LiPbRu2O8 [C2/m]
functional: r2SCAN meta-GGA
states at Fermi level with spin-orbit coupling: 0.21 per eV per atom

Pd$_6$Sn$_2$P [#189]
functional: r2SCAN meta-GGA
states at Fermi level with spin-orbit coupling: 0.18 per eV per atom

Ba$_4$AsOTe [#63]
functional: r2SCAN+rVV10
states at Fermi level with spin-orbit coupling: 0.58 per eV per atom

NiPtIn$_4$ [#123]
functional: r2SCAN meta-GGA
states at Fermi level with spin-orbit coupling: 0.40 per eV per atom

Au$_5$Zn$_4$Al [#123]
functional: r2SCAN meta-GGA
states at Fermi level with spin-orbit coupling: 0.24 per eV per atom

Y$_3$Mg$_2$AgAu$_3$ [#38]
functional: r2SCAN meta-GGA
states at Fermi level with spin-orbit coupling: 0.72 per eV per atom

CaPd$_5$Sn [#123]
functional: r2SCAN meta-GGA
states at Fermi level with spin-orbit coupling: 0.29 per eV per atom

Ir$_2$ZrSi [#63]
functional: r2SCAN meta-GGA
states at Fermi level with spin-orbit coupling: 0.57 per eV per atom
cohesive energy with spin-orbit coupling: 6.75 eV/atom